Computed values

We ran r2SCAN meta-GGA on Pb3ZrTiSnO9 (Cm, No. 8) (under biaxial strain of -1.5% in the (010) plane, other dimensions fixed) and found that its average nearest-neighbor distance is 2.067 Å, its smallest first-neighbour distance of tin is 2.001 Å and its first-shell Sn bond distance (max.) is 2.087 Å.
When Mn5Co6Si (Immm) (+4.5% biaxial strain in the (001) plane, other dimensions held) is calculated with DFT (PBEsol), the average nearest-neighbor distance is 2.450 Å, the smallest first-neighbour distance of silicon is 2.439 Å and the first-shell Si bond distance (max.) is 2.521 Å.
We ran DFT (PBEsol) on InBi2Se4 (Pbam) (on the lattice of InBi2S4) and found that its average nearest-neighbor distance is 2.727 Å and its Se-site bond distance averaged over the first neighbor shell is 2.808 Å.
When In2Ga3Al3As8 (P3m1, No. 156) (under biaxial strain of -2.4% in the (10-10) plane, other dimensions fixed) is calculated with HSE06 hybrid DFT, the average nearest-neighbor distance is 2.436 Å, the smallest first-neighbour distance of aluminum is 2.424 Å and the first-shell Al bond distance (max.) is 2.456 Å.